DFT results

WC gives Ni3Zn2Al in P4/mmm a N(E) within ~0.2 eV of E$_F$ of 0.486 states/eV per atom.

rVV10 predicts that α-SnO in P4/nmm, tetragonal has a c$_{33}$ of 33.15 GPa and a c$_{44}$ of 23.53 GPa.

PBE predicts that C15 Ni$_2$La ((001)-plane biaxial strain: -3%) has a volumetric mass density of 8.688 g/cm3, a mean nearest-neighbour (NN) spacing of 2.681 Å, a distance from nickel to the closest atom in its first coordination shell of 2.529 Å, a longest Ni–X distance (X = first-shell neighbor) of 2.620 Å and an ε$_⊥$ (normal to the (001) plane) of 3.810 %.

r²SCAN+D3(BJ) gives SnSSe in Cm, monoclinic (+2% biaxial strain in (001), no Poisson relaxation) an average electron effective mass of 0.41 m_0.